First-principles data

Task: estimate the r2SCAN result for Y3S4 (Pm-3m).
Answer: enthalpy of formation -2.29 eV atom⁻¹

Q: What does r2SCAN+rVV10 give for VO2F (Pnma)?
A: The enthalpy of formation is -2.66 eV atom⁻¹.

Task: estimate the r2SCAN result for Mg4Rh3Sb (Im-3m).
Answer: enthalpy of formation -0.34 eV atom⁻¹

Q: What does r2SCAN give for CaPd3C (Pm-3m)?
A: The enthalpy of formation is -0.20 eV atom⁻¹.